DFT results

GGA-PBEsol run on ordered Mg0.5Zn0.5TiPt2 [#166] finished: formation energy per atom = -0.79 eV atom⁻¹
HSE06 hybrid DFT run on Al7As6P2Sb [#6] finished: average electron effective mass = 0.30 m_e
SevenNet-0 (machine-learned potential) run on Au3PdSn6 [#156] finished: cell volume per atom = 24.5 A^3/atom
rSCAN run on Ba2AgAuTe2F2 [P-4m2] finished: m_h* (harmonic average over directions) = 0.490 m_e
HSE06+D3 run on C7H8N4S [#4] finished: calculated minimum vertical band gap = 3.865 eV
GW (G₀W₀@r²SCAN) run on Mg4Nb2S9 [P63/m] finished: calculated energy band gap = 2.74 eV
r2SCAN meta-GGA run on Ag2CaS4Sn [#23] finished: average electron effective mass = 0.34 m_e
optB88-vdW run on B2 W0.5Mo0.5 finished: cell volume per atom = 15.9 A^3/atom
HSE06 hybrid DFT run on MgZnS2 [P3m1] finished: formation energy per atom = -1.26 eV atom⁻¹
GGA-PBEsol run on CuCl2 (copper(II) chloride), two-dimensional structure, +2.4% in-plane uniaxial strain perpendicular to the shortest lattice vector finished: total magnetic moment per atom = 0.31 μ_B/atom
PET-OMat-S (machine-learned potential) run on Sc4RhCu2Pb [R-3m] finished: single-crystal elastic constant C44 = 36.05 GPa, Hill-averaged Poisson ratio = 0.324, polycrystalline longitudinal elastic wave velocity v_l = 4.354 km/s, polycrystalline transverse sound velocity = 2.224 km/s, Debye temperature from elastic constants = 278.1 K
r2SCAN meta-GGA run on CdB2O4 (cadmium metaborate) [#87] finished: m_h* (harmonic average over directions) = 1.502 m_e